Calculated properties

Within HSE06+D3(BJ), C2H12F6N6Ti [C2/m] (at 8 GPa) is found to have a theoretical bandgap energy of 4.31 eV.

L10 NiFe [P4/mmm] was studied in HSE12s, where its theoretical bandgap energy equals 0.00 eV.